First-principles data

Compound & Space group & Theory & Calculated band gap [eV] \\
\hline
Mn2InN & P4/nmm & DFT (r2SCAN) & 0.00 \\
Ta2NiSe5 & Cmcm & hybrid DFT (HSE06) & 0.00 \\